DFT (r2SCAN) run on In8Ge7O24(CO4) (space group Pm), (011) surface finished: surface energy γ = 1.12 J m-2
DFT (r2SCAN) run on Mg3Ga2Te4O18 (space group P321, #150), (10-11) face (remark: may be polar) finished: surface energy γ = 1.29 J m-2
DFT (r2SCAN) run on ZrMo3O8 (space group P-3m1, #164), (10-13) face (remark: may be polar) finished: surface energy γ = 1.64 J m-2
DFT-PBEsol run on MgMo3N4 (space group P63mc), (10-11) surface finished: surface energy γ = 2.17 J m-2